DFT results

Mo impurity at the Σ5 (210)[001] symmetric tilt grain boundary in face-centered cubic Cu, solute coverage of one atom per 0.86 nm²; DFT-PBEsol (remark: the same calculation in r2SCAN missed its lab check); segregation energy from a substitutional site in bulk Cu (negative if bound) (most stable site): -0.36 eV